Computed values

[DFT-PBEsol] delafossite ScCuO2 [R-3m], Ta substituting for Cu, 1 in 7: total spin magnetic moment of the cell = 2 μ_B, maximum spin magnetic moment on a single atom = 0.461 μ_B
[hybrid DFT (HSE06)] MnGa [No. 166] (remark: doubtful: it includes the strain energy of another functional's geometry): heat of formation = 0.03 eV/atom